Simulation summary

Al4As2NSb in Pm / PET-OMat-S (machine-learned potential) / volume: 20.8 Å^3/atom
magnesium tin nitride (MgSnN2) in P3m1, at 20 GPa / PET-OMAD-S (machine-learned potential) / volume: 12.4 Å^3/atom